Simulation summary

- orthorhombic ThS₃ in Cmcm: r2SCAN+rVV10 calculated direct band gap 2.12 eV, calculated energy gap including spin-orbit interaction 1.94 eV